DFT results

Crystal & Space group & Case & Method & Remark & Formation enthalpy [eV] \\
\hline
monoclinic Ca-Au-Zn compound CaAuZn$_3$ & C2/c, monoclinic & neutral gold vacancy (V$_{Au}$), 30-atom simulation cell, with respect to the elemental phases & HSE06 & doubtful: it includes the strain energy of another functional's geometry & 1.47 \\